{"compound": "GaTe", "space_group": "R3m", "system": "sheet, 2 layers", "method": "HSE06@PBE", "remark": "doubtful", "ionization energy [eV]": 5.2, "experimental value": "GaTe (C2/m): ionisation energy = 4.95 eV"}
{"compound": "zinc-blende cadmium(II) telluride", "space_group": "#216", "system": "(110) facet, 6.9 Å thick film", "method": "revPBE+D3", "ionization energy [eV]": 5.1, "experimental value": "ionisation energy = 5.78 eV ((110) face, photothreshold)"}